We ran r2SCAN on HSE06 geometries on C at the B position next to O at the N position (C_B–O_N) in boron nitride [F-43m, #216] (charge -1, spin 1/2, about Cs symmetry, nucleus: N with 4 B at 1.52 to 1.57 Å, 3.53 Å from the atom with the most spin, mean of 2 alike) and found that its quadrupolar coupling constant C_Q for nitrogen-14 is -0.39 MHz and its local spin population from Voronoi analysis is 0.008 electrons.
We ran r2SCAN on HSE06 geometries on N on O's site next to N on O's site in monoclinic ZrO2 [P21/c] (charge +2, spin 1, on the O site with 3 Zr at a mean 2.09 Å and the O site with 3 Zr at a mean 2.09 Å, about C1 symmetry, nucleus: N with 1 N at 1.26 Å and 2 Zr at 2.23 to 2.28 Å, part of the defect and with the most spin) (remark: the ground state is unsure; the sign means little, as η is near 1) and found that its quadrupolar coupling constant C_Q for nitrogen-14 is 0.71 MHz.
We ran r2SCAN on HSE06 geometries on P on Si's site next to P on Si's site in Si2N2O [Cmc21] (charge +1, spin 1/2, about C1 symmetry, nucleus: N with 1 P at 1.67 Å and 2 Si at 1.75 to 1.76 Å, 1.67 Å from the atom with the most spin) (remark: this charge is never the stable one) and found that its quadrupolar coupling constant C_Q for nitrogen-14 is -2.75 MHz and its local spin population from Voronoi analysis is 0.080 electrons.
We ran r2SCAN on HSE06 geometries on Ca at the Ga position next to Si at the Ga position (Ca_Ga–Si_Ga) in wurtzite gallium(III) nitride (charge +1, spin 1/2, about C1 symmetry, nucleus: N with 4 Ga at 1.93 to 1.96 Å, 2.89 Å from the atom with the most spin) and found that its quadrupolar coupling constant C_Q for nitrogen-14 is 0.32 MHz and its local spin population from Voronoi analysis is 0.070 electrons.
We ran r2SCAN on HSE06 geometries on Mg at the Ga position next to N at the O position (Mg_Ga–N_O) in monoclinic gallia (charge +3, spin 1/2, on the O site with 3 Ga at a mean 1.91 Å and the Ga site with 6 O at a mean 2.00 Å, about C1 symmetry, nucleus: N with 2 O at 1.34 Å and 1 Ga at 2.17 Å, part of the defect and with the most spin) and found that its quadrupolar coupling constant C_Q for nitrogen-14 is 4.48 MHz and its local spin population from Voronoi analysis is 0.620 electrons.
When N at the C position next to S at the C position (N_C–S_C) in 4H-carborundum (4H polytype, charge 0, spin 1/2, on the hexagonal site of C and the quasi-cubic site of C, about Cs symmetry, nucleus: N with 4 Si at 1.82 to 2.03 Å, part of the defect, 5.2 Å from the atom with the most spin) is calculated with r2SCAN on HSE06 geometries (remark: probably depends on the cell's size), the quadrupolar coupling constant C_Q for nitrogen-14 is -0.90 MHz and the local spin population from Voronoi analysis is 0.003 electrons.
We ran r2SCAN on HSE06 geometries on Hf at the Si position next to a Si-on-N antisite (Hf_Si–Si_N) in β-trisilicon tetranitride (charge -2, spin 1/2, on the N site with 3 Si at a mean 1.74 Å, about C1 symmetry, nucleus: N with 3 Si at 1.70 to 1.81 Å, 4.16 Å from the atom with the most spin) and found that its quadrupolar coupling constant C_Q for nitrogen-14 is -2.21 MHz and its local spin population from Voronoi analysis is 0.054 electrons.
We ran r2SCAN on HSE06 geometries on Na at the Al position (Na_Al) in 2H-aluminium nitride (charge +1, spin 3/2, about C3v symmetry, nucleus: N with 4 Al at 1.88 to 1.90 Å, 5.12 Å from the atom with the most spin, mean of 3 alike) and found that its quadrupolar coupling constant C_Q for nitrogen-14 is 0.08 MHz and its local spin population from Voronoi analysis is 0.026 electrons.